Relaxed structures from a DFT study of Ru(EtCp)2 adsorbed on amorphous Al2O3 with 7.2 OH per nm²

They can include metastable forms and reference structures, such as a clean host or a free molecule. Learned potentials proposed many of the starting structures, and made any amorphous part.

A slab (Al72C14H46O122Ru), relaxed in r2SCAN+rVV10 with the first 104 atoms held:
255
Lattice="14.9465 0 0 -0.4733 14.8365 0 0 0 36" pbc="T T F"
H 10.179 3.767 5
H 2.469 11.185 5
H 1.038 0.044 5.199
H 8.275 7.462 5.199
H 3.041 3.541 5.731
H 10.277 10.959 5.731
O 0.355 0.411 5.761
O 10.582 3.503 5.829
O 7.592 7.829 5.761
O 2.872 10.921 5.829
H 12.92 3.476 6.071
H 5.21 10.895 6.071
O 3.419 3.941 6.52
O 10.655 11.36 6.52
H 5.532 0.909 6.611
H 12.769 8.327 6.611
O 12.959 4.206 6.703
H 6.51 6.627 6.696
O 5.249 11.624 6.703
H 13.746 14.045 6.696
O 0.907 3.279 6.923
O 9.609 5.759 6.856
O 8.144 10.697 6.923
O 1.899 13.177 6.856
O 2.869 1.349 7.008
O 5.553 1.782 7.013
O 10.105 8.767 7.008
O 12.79 9.2 7.013
O 9.796 0.95 7.106
Al 0.861 1.464 7.097
Al 9.611 2.621 7.104
O 7.967 3.343 7.13
Al 11.228 4.802 7.081
O 2.086 8.368 7.106
Al 8.097 8.883 7.097
Al 1.901 10.039 7.104
O 0.257 10.761 7.13
Al 3.518 12.22 7.081
O 6.423 5.827 7.281
O 13.659 13.245 7.281
Al 8.091 5.105 7.485
Al 0.382 12.523 7.485
Al 4.02 2.601 7.626
O 11.853 6.381 7.639
Al 11.257 10.019 7.626
O 4.143 13.8 7.639
O 14.057 1.818 7.656
O 6.348 9.236 7.656
Al 2.06 4.405 7.78
Al 10.14 7.227 7.85
Al 9.296 11.824 7.78
Al 2.43 14.646 7.85
Al 14.329 3.701 7.858
Al 6.62 11.12 7.858
O 3.364 5.818 8.201
O 10.601 13.236 8.201
Al 6.812 2.434 8.336
O 10.482 3.667 8.326
Al 14.049 9.853 8.336
O 2.772 11.086 8.326
Al 10.332 0.011 8.432
O 1.192 0.202 8.424
Al 2.622 7.429 8.432
O 8.428 7.62 8.424
O 5.396 3.583 8.509
O 0.506 5.039 8.528
Al 5.085 5.312 8.5
O 12.633 11.001 8.509
O 7.743 12.458 8.528
Al 12.322 12.73 8.5
O 2.82 3.28 8.972
O 10.057 10.698 8.972
Al 12.64 7.015 9.114
Al 4.93 14.433 9.114
O 6.635 0.832 9.174
Al 13.199 1.683 9.16
O 8.344 5.219 9.245
O 13.872 8.251 9.174
Al 5.489 9.102 9.16
O 0.634 12.637 9.245
O 11.574 0.961 9.329
O 3.864 8.38 9.329
O 13.266 3.426 9.36
O 5.556 10.844 9.36
O 3.74 0.205 9.503
O 10.977 7.623 9.503
O 8.234 2.634 9.619
O 0.524 10.053 9.619
Al 7.493 6.851 9.739
O 1.411 7.275 9.674
Al -0.216 14.27 9.739
O 8.648 14.694 9.674
Al 9.451 3.925 9.782
Al 1.741 11.344 9.782
O 5.783 6.028 9.955
O 13.02 13.446 9.955
O 13.334 5.786 10.122
O 5.624 13.205 10.122
Al 0.323 5.853 10.183
Al 7.559 13.271 10.183
O 14.385 0.993 10.252
O 6.675 8.411 10.252
Al 7.978 1.094 10.604
Al 0.268 8.512 10.604
Al 2.661 3.553 10.643
Al 9.896 10.974 10.64
Al 12.511 4.328 10.702
Al 4.802 11.748 10.699
O 10.707 4.464 10.952
O 2.997 11.883 10.952
Al 2.94 0.412 11.087
Al 11.053 0.925 11.086
Al 10.176 7.832 11.088
Al 3.338 8.337 11.083
O 1.127 4.38 11.191
O 8.62 6.934 11.207
O 8.36 11.793 11.192
O 0.91 14.352 11.214
O 4.004 4.337 11.502
O 11.237 11.761 11.498
O 9.551 1.698 11.575
O 2.815 2.098 11.576
O 0.144 6.922 11.62
O 1.84 9.121 11.569
O 10.056 9.522 11.578
O 7.382 14.336 11.62
O 12.367 2.051 11.664
Al 5.187 5.748 11.689
O 4.652 9.456 11.668
Al 12.42 13.175 11.693
O 6.636 1.692 11.766
O 13.878 9.116 11.772
Al 13.96 1.247 11.897
Al 6.247 8.654 11.897
O 3.723 6.918 12.061
O 10.97 14.347 12.065
O 11.38 7.2 12.179
O 3.667 14.608 12.181
O 6.646 4.765 12.32
O 13.884 12.196 12.329
O 12.701 4.538 12.512
O 6.232 7.064 12.533
O 4.996 11.948 12.508
O 13.471 14.495 12.537
Al 7.823 6.286 12.707
Al 0.112 13.719 12.718
Al 5.426 0.784 12.782
Al 6.654 3.106 12.831
Al 10.835 4.867 12.811
Al 12.659 8.212 12.785
Al 13.89 10.535 12.827
Al 3.134 12.291 12.806
Al 0.686 3.85 12.872
Al 7.919 11.255 12.871
O 14.492 2.517 12.958
Al 3.679 3.437 13.049
O 6.776 9.925 12.96
Al 10.903 10.851 13.04
Al 9.493 2.048 13.323
O 9.108 5.158 13.332
Al 0.336 6.883 13.324
Al 1.775 9.479 13.313
O 1.406 12.594 13.347
Al 7.583 14.293 13.323
O 5.066 2.451 13.498
Al 12.558 2.798 13.461
O 10.799 3.182 13.536
O 12.302 9.884 13.494
Al 4.846 10.208 13.457
O 3.088 10.602 13.534
H 8.693 4.25 13.651
H 0.989 11.687 13.664
O 8.08 2.918 13.8
O 2.062 3.136 13.786
O 0.11 5.209 13.808
O 0.368 10.353 13.805
O 9.292 10.539 13.789
O 7.351 12.617 13.808
O 1.333 0.053 13.939
O 9.506 0.317 13.88
O 3.977 5.089 13.909
Al 3.5 6.981 13.928
O 13.622 7.221 13.918
O 8.575 7.461 13.909
O 1.785 7.754 13.875
O 11.194 12.514 13.898
Al 10.76 14.414 13.944
O 5.921 14.632 13.915
Al 13.162 5.44 14.093
Al 5.463 12.851 14.09
O 12.309 1.115 14.179
O 4.589 8.514 14.179
O 11.387 5.76 14.342
O 3.692 13.174 14.335
Al 8.777 9.047 14.648
Al 1.54 1.655 14.654
O 13.117 3.799 14.943
H 4.018 5.047 14.882
Al 9.874 6.538 14.874
O 5.404 11.206 14.94
H 11.385 12.456 14.851
Al 2.183 13.959 14.856
H 12.423 1.068 15.14
H 4.82 8.43 15.113
O 3.059 0.902 15.342
H 13.925 3.416 15.344
H 6.208 10.813 15.34
O 10.261 8.3 15.39
O 3.576 6.697 15.697
O 10.954 14.252 15.714
O 0.373 2.226 15.803
O 7.572 9.601 15.778
H 12.095 10.714 15.761
H 3.65 1.197 16.035
H 2.862 7.018 16.247
H 10.73 8.594 16.193
O 9.166 5.852 16.283
H 14.541 8.849 16.287
O 1.551 13.292 16.307
H 10.311 13.843 16.293
H 0.108 1.649 16.52
H 9.261 4.919 16.471
H 0.125 7.185 16.539
H 7.386 9.049 16.54
H 1.723 12.372 16.501
H 1.265 8.518 16.741
H 9.525 10.614 16.718
C 11.756 10.997 16.749
H 12.553 7.225 16.767
C 0.23 8.21 16.905
H 14.131 12.736 17.014
H 14.566 11.054 17.107
C 10.418 10.896 17.258
C 14.048 11.85 17.652
C 12.374 7.541 17.786
C 12.605 11.49 17.792
H 10.214 7.034 18.077
C -0.135 8.307 18.381
Ru 11.746 9.555 18.369
C 11.126 7.449 18.483
C 10.444 11.298 18.625
C 13.355 8.102 18.665
H 0.172 9.279 18.777
H 0.855 12.343 18.818
H 0.439 7.561 18.945
C 11.785 11.661 18.951
C -0.203 12.133 18.976
H 9.596 11.331 19.291
H 14.309 13.007 19.465
H -0.295 11.289 19.664
C 11.33 7.957 19.8
C 12.696 8.361 19.91
H 12.125 12.006 19.915
H 10.584 8.023 20.576
H 13.163 8.787 20.787

A slab (Al72C14H46O122Ru), relaxed in r2SCAN+rVV10 with the first 104 atoms held:
255
Lattice="14.9465 0 0 -0.4733 14.8365 0 0 0 36" pbc="T T F"
H 10.179 3.767 5
H 2.469 11.185 5
H 1.038 0.044 5.199
H 8.275 7.462 5.199
H 3.041 3.541 5.731
H 10.277 10.959 5.731
O 0.355 0.411 5.761
O 10.582 3.503 5.829
O 7.592 7.829 5.761
O 2.872 10.921 5.829
H 12.92 3.476 6.071
H 5.21 10.895 6.071
O 3.419 3.941 6.52
O 10.655 11.36 6.52
H 5.532 0.909 6.611
H 12.769 8.327 6.611
O 12.959 4.206 6.703
H 6.51 6.627 6.696
O 5.249 11.624 6.703
H 13.746 14.045 6.696
O 0.907 3.279 6.923
O 9.609 5.759 6.856
O 8.144 10.697 6.923
O 1.899 13.177 6.856
O 2.869 1.349 7.008
O 5.553 1.782 7.013
O 10.105 8.767 7.008
O 12.79 9.2 7.013
O 9.796 0.95 7.106
Al 0.861 1.464 7.097
Al 9.611 2.621 7.104
O 7.967 3.343 7.13
Al 11.228 4.802 7.081
O 2.086 8.368 7.106
Al 8.097 8.883 7.097
Al 1.901 10.039 7.104
O 0.257 10.761 7.13
Al 3.518 12.22 7.081
O 6.423 5.827 7.281
O 13.659 13.245 7.281
Al 8.091 5.105 7.485
Al 0.382 12.523 7.485
Al 4.02 2.601 7.626
O 11.853 6.381 7.639
Al 11.257 10.019 7.626
O 4.143 13.8 7.639
O 14.057 1.818 7.656
O 6.348 9.236 7.656
Al 2.06 4.405 7.78
Al 10.14 7.227 7.85
Al 9.296 11.824 7.78
Al 2.43 14.646 7.85
Al 14.329 3.701 7.858
Al 6.62 11.12 7.858
O 3.364 5.818 8.201
O 10.601 13.236 8.201
Al 6.812 2.434 8.336
O 10.482 3.667 8.326
Al 14.049 9.853 8.336
O 2.772 11.086 8.326
Al 10.332 0.011 8.432
O 1.192 0.202 8.424
Al 2.622 7.429 8.432
O 8.428 7.62 8.424
O 5.396 3.583 8.509
O 0.506 5.039 8.528
Al 5.085 5.312 8.5
O 12.633 11.001 8.509
O 7.743 12.458 8.528
Al 12.322 12.73 8.5
O 2.82 3.28 8.972
O 10.057 10.698 8.972
Al 12.64 7.015 9.114
Al 4.93 14.433 9.114
O 6.635 0.832 9.174
Al 13.199 1.683 9.16
O 8.344 5.219 9.245
O 13.872 8.251 9.174
Al 5.489 9.102 9.16
O 0.634 12.637 9.245
O 11.574 0.961 9.329
O 3.864 8.38 9.329
O 13.266 3.426 9.36
O 5.556 10.844 9.36
O 3.74 0.205 9.503
O 10.977 7.623 9.503
O 8.234 2.634 9.619
O 0.524 10.053 9.619
Al 7.493 6.851 9.739
O 1.411 7.275 9.674
Al -0.216 14.27 9.739
O 8.648 14.694 9.674
Al 9.451 3.925 9.782
Al 1.741 11.344 9.782
O 5.783 6.028 9.955
O 13.02 13.446 9.955
O 13.334 5.786 10.122
O 5.624 13.205 10.122
Al 0.323 5.853 10.183
Al 7.559 13.271 10.183
O 14.385 0.993 10.252
O 6.675 8.411 10.252
Al 7.978 1.094 10.604
Al 0.268 8.512 10.604
Al 2.656 3.553 10.641
Al 9.901 10.973 10.643
Al 12.512 4.328 10.7
Al 4.801 11.746 10.701
O 10.707 4.466 10.952
O 2.997 11.884 10.953
Al 2.939 0.412 11.088
Al 11.053 0.92 11.083
Al 10.177 7.83 11.087
Al 3.339 8.341 11.083
O 1.122 4.38 11.19
O 8.621 6.932 11.208
O 8.365 11.793 11.195
O 0.908 14.353 11.214
O 3.998 4.344 11.496
O 11.241 11.758 11.506
O 9.554 1.701 11.566
O 2.81 2.099 11.574
O 0.144 6.922 11.621
O 1.84 9.123 11.566
O 10.058 9.518 11.578
O 7.386 14.336 11.62
O 12.363 2.047 11.663
Al 5.182 5.753 11.689
O 4.652 9.467 11.661
Al 12.427 13.17 11.69
O 6.649 1.692 11.774
O 13.871 9.116 11.769
Al 13.958 1.244 11.897
Al 6.242 8.661 11.897
O 3.724 6.925 12.065
O 10.964 14.34 12.066
O 11.377 7.186 12.179
O 3.671 14.608 12.177
O 6.646 4.771 12.325
O 13.878 12.191 12.334
O 12.702 4.54 12.511
O 6.232 7.069 12.53
O 4.994 11.953 12.512
O 13.472 14.491 12.536
Al 7.82 6.294 12.706
Al 0.117 13.719 12.723
Al 5.423 0.786 12.781
Al 6.648 3.111 12.83
Al 10.844 4.881 12.804
Al 12.658 8.204 12.78
Al 13.882 10.53 12.836
Al 3.129 12.292 12.811
Al 0.68 3.85 12.871
Al 7.924 11.257 12.876
O 14.484 2.52 12.956
Al 3.673 3.442 13.042
O 6.777 9.93 12.96
Al 10.905 10.848 13.049
Al 9.492 2.061 13.306
O 9.112 5.171 13.344
Al 0.339 6.884 13.326
Al 1.773 9.481 13.309
O 1.402 12.585 13.338
Al 7.58 14.296 13.323
O 5.059 2.455 13.474
Al 12.559 2.8 13.457
O 10.8 3.187 13.53
O 12.295 9.868 13.502
Al 4.848 10.217 13.459
O 3.09 10.598 13.534
H 8.692 4.25 13.646
H 0.984 11.682 13.658
O 8.088 2.943 13.794
O 2.059 3.144 13.781
O 0.107 5.209 13.807
O 0.365 10.345 13.802
O 9.292 10.529 13.797
O 7.352 12.621 13.807
O 1.341 0.053 13.937
O 9.496 0.34 13.883
O 3.98 5.101 13.904
Al 3.502 6.983 13.939
O 13.623 7.221 13.919
O 8.564 7.465 13.92
O 1.788 7.758 13.875
O 11.183 12.501 13.916
Al 10.741 14.401 13.935
O 5.921 14.637 13.917
Al 13.164 5.441 14.098
Al 5.46 12.857 14.094
O 12.303 1.105 14.174
O 4.608 8.52 14.173
O 11.387 5.76 14.345
O 3.688 13.176 14.341
Al 1.565 1.655 14.652
Al 8.76 9.05 14.666
O 13.115 3.795 14.943
H 4.086 4.977 14.862
Al 9.849 6.497 14.862
O 5.406 11.214 14.943
H 11.219 12.449 14.888
Al 2.193 13.978 14.879
H 12.603 0.997 15.085
H 4.974 8.398 15.057
O 3.084 0.916 15.325
H 13.923 3.412 15.343
H 6.208 10.821 15.348
O 10.236 8.266 15.411
H 6.42 4.477 15.702
O 3.555 6.705 15.702
O 10.829 14.104 15.697
O 0.364 2.195 15.788
O 7.554 9.596 15.789
H 3.751 1.268 15.928
H 10.845 8.562 16.087
H 7.227 1.951 16.15
C 5.89 3.737 16.286
O 9.14 5.812 16.273
H 3.061 7.306 16.259
O 1.512 13.337 16.319
H 10.242 14.575 16.286
H 9.023 4.865 16.358
H 0.145 1.613 16.518
C 6.331 2.403 16.545
H 7.365 9.06 16.562
H 1.634 12.42 16.555
C 4.638 3.93 16.958
H 4.054 4.842 16.959
H 5.789 6.664 17.286
C 5.355 1.773 17.381
C 4.3 2.718 17.648
H 2.21 2.355 17.716
H 5.41 0.765 17.766
H 7.374 7.208 17.83
H 5.95 8.267 18.022
C 6.306 7.232 18.062
C 3.04 2.479 18.424
Ru 6.181 3.509 18.42
H 8.494 5.285 18.509
H 3.206 0.343 18.777
H 2.809 3.383 18.994
C 7.813 4.754 19.159
C 3.104 1.269 19.346
C 6.026 6.645 19.444
H 8.824 2.779 19.456
H 4.948 6.631 19.628
C 7.983 3.426 19.653
C 6.568 5.264 19.65
H 2.192 1.187 19.939
H 3.952 1.35 20.03
H 6.46 7.299 20.21
C 6.847 3.103 20.456
C 5.978 4.237 20.457
H 6.679 2.172 20.974
H 5.034 4.314 20.976
